First-principles data

Calculations on the reaction [C4H12NSi]* + RuCpEt(CO)2 → [C4H12NSi]Ru(C5H5)Et(CO)* + CO (RuCpEt(CO)2 = dicarbonyl(cyclopentadienyl)(ethyl)ruthenium) at a full inhibitor layer of bis(dimethylamino)dimethylsilane (bound by SiMe2(NMe2)2 + H* → SiC4H12N* + C2H7N; 2.1 per nm²) on amorphous SiO2 with 4.1 OH/nm² (1.45 nm² supercell, gas pressure 10 Pa) with transition-state theory on ωB97M-V//r²SCAN+rVV10 (remark: not checked against measurements; from a constrained structure, not a true saddle; one patch of a glass that a learned potential made; the slab has a lower form; with estimated vibrations) yield a log10 of the rate constant of the reaction from the adsorbed state in s⁻¹ (250 °C) of -10.6. With HSE06-D3(BJ)//r²SCAN+rVV10, we obtain for the reaction HfCl4 → HfCl3* + Cl* at a full inhibitor layer of HCOOH (bound by HCOOH + OH* → CHO2* + H2O; 6.7 per nm²) on amorphous HfO2 with 6.7 OH per nm² (1.19 nm² cell) (remark: not checked against measurements; one patch of a glass that a learned potential made; other bonds change too) a reaction energy (from the separated reactants to the adsorbed products) of -0.03 eV. With r²SCAN+rVV10, we obtain for H2 adsorbed on a full inhibitor layer of trimethoxy(propyl)silane (bound by Si(nPr)(OMe)3 + H* → SiC5H13O2* + CH4O; 1.8 per nm²) on H/O/TiN(111) with a full O layer on the next-layer N sites and an H:O ratio of 1:3, H sitting on O (supercell area of 1.62 nm²) (remark: this method missed its lab check on layers' densities and losses) a molecular adsorption energy (negative if bound) of -0.12 eV. With transition-state theory on optB88-vdW//r²SCAN+rVV10, we obtain for dimethylbis(methylcyclopentadienyl)hafnium adsorbed on a full inhibitor layer of (dimethylamino)trimethylsilane (bound by SiMe3(NMe2) → SiC5H14N* + ½ H2; 2.0 per nm²), less one molecule per cell, on clean W(110) surface (supercell area of 1.48 nm²) (remark: not checked against measurements; with estimated vibrations) a Arrhenius activation energy of molecular desorption (250 °C) of 1.67 eV, a log10 of the rate constant of molecular desorption in s⁻¹ (150 °C) of 0.3, a log10 of the rate constant of molecular desorption in s⁻¹ (250 °C) of 4.1 and a log10 of the rate constant of molecular desorption in s⁻¹ (350 °C) of 6.7.